{"formula": "gaseous Hf(OMe)4(py)⁻", "case": "doublet, anion of: tetramethoxo(pyridine)hafnium", "xc": "ωB97X-D3(BJ)", "zero-point energy [eV]": 6.866}